Simulation summary

Within r²SCAN, a (100)-oriented surface of SrIr₂In₂ (space group No. 129) (film 9.0 angstroms in thickness) is found to have a γ_surf of 0.93 J/m².
Within PET-OMAD-S (machine-learned potential), a (101)-oriented surface of tetragonal scheelite BiVO₄ (film 14.0 angstroms in thickness) is found to have a γ_surf of 0.46 J/m².
The (110) surface of L10 CoNi (space group P4/mmm) (5.1 Å film) was studied in GGA-PBEsol, where its γ_surf equals 2.84 J/m².
Within r²SCAN+SOC, the (100) surface of CsNa2TaS4 (space group I-42m) (14.4 Å film) (remark: doubtful: it includes the strain energy of another functional's geometry) is found to have a γ_surf of 0.25 J/m².
A (001)-oriented surface of Fe₅Ni₆Ge (space group No. 71) (film 15.7 angstroms in thickness) was studied in r²SCAN, where its γ_surf equals 2.55 J/m².
The (110) surface of V5RhPt4 (space group P4/mmm) (5.7 Å film) was studied in r²SCAN, where its γ_surf equals 2.79 J/m².
Within GGA-PBEsol, a (001)-oriented surface of Tl₂CdGeS₄ (space group No. 121) (film 16.2 angstroms in thickness) is found to have a γ_surf of 0.83 J/m².
Within r²SCAN+rVV10, a (101̄0)-oriented surface of Mg₆Rh₂Pd (space group No. 164) (film 7.8 angstroms in thickness) (remark: doubtful: it includes the strain energy of another functional's geometry) is found to have a γ_surf of 1.57 J/m².
A (112̄0)-oriented surface of Cd₄SnS₄Se (space group No. 160) (film 3.9 angstroms in thickness) was studied in GGA-PBEsol, where its γ_surf equals 0.27 J/m².
The (11-20) surface of Au2Sb (space group P63/mmc) (4.2 Å film) was studied in PET-OMAD-S (machine-learned potential), where its γ_surf equals 0.51 J/m².
Within r²SCAN+SOC, a (110)-oriented surface of CaYPt₂ (space group No. 225) (film 12.1 angstroms in thickness) (remark: doubtful: it includes the strain energy of another functional's geometry) is found to have a γ_surf of 1.01 J/m².
Within HSE03+SOC, a (100)-oriented surface of Hf₂CN (space group No. 129) (film 8.0 angstroms in thickness) (remark: doubtful: it includes the strain energy of another functional's geometry) is found to have a γ_surf of 3.48 J/m².
Within HSE, a (110)-oriented surface of ordered Ga₀.₅In₀.₅As (space group No. 26) (film 7.2 angstroms in thickness) is found to have a γ_surf of 0.48 J/m².
A (010)-oriented surface of PbSnSSe (space group No. 11) (film 8.4 angstroms in thickness) was studied in TPSS (remark: doubtful: it includes the strain energy of another functional's geometry), where its γ_surf equals 0.17 J/m².
Within PET-OMat-S (machine-learned potential), a (100)-oriented surface of Sr₂Ir₂Si (space group No. 15) (film 9.6 angstroms in thickness) is found to have a γ_surf of 0.77 J/m².
Within TM, a (112̄0)-oriented surface of BaZrP₂ (space group No. 166) (film 9.8 angstroms in thickness) (remark: doubtful: it includes the strain energy of another functional's geometry) is found to have a γ_surf of 1.00 J/m².
A (110)-oriented surface of TmHg (space group No. 221) (film 7.8 angstroms in thickness) was studied in GGA-PBEsol, where its γ_surf equals 0.90 J/m².
Within EAM (force field), a (112̄0)-oriented surface of CoPtNi₅ (space group No. 160) (film 3.8 angstroms in thickness) is found to have a γ_surf of 2.27 J/m².
Within HSE, a (110)-oriented surface of Ta₅W₄ (space group No. 139) (film 6.8 angstroms in thickness) (remark: doubtful: it includes the strain energy of another functional's geometry) is found to have a γ_surf of 3.10 J/m².
Within mBEEF, a (101̄0)-oriented surface of Sc₄CoPd₂Zn (space group No. 166) (film 6.6 angstroms in thickness) (remark: doubtful: it includes the strain energy of another functional's geometry) is found to have a γ_surf of 1.52 J/m².
Within r²SCAN+SOC, the (110) surface of Hf2AgCu (space group P4mm) (7.0 Å film) (remark: doubtful: it includes the strain energy of another functional's geometry) is found to have a γ_surf of 1.88 J/m².
A (010)-oriented surface of AuAsTe (space group No. 8) (film 6.0 angstroms in thickness) was studied in GGA-PBEsol, where its γ_surf equals 0.46 J/m².
Within r²SCAN, a (010)-oriented surface of ordered TaNiGe₀.₅Si₀.₅ (space group No. 26) (film 21.2 angstroms in thickness) is found to have a γ_surf of 2.56 J/m².
Within r²SCAN+D3(BJ), a (110)-oriented surface of Ca₂Mg₃Y (space group No. 123) (film 10.8 angstroms in thickness) is found to have a γ_surf of 0.86 J/m².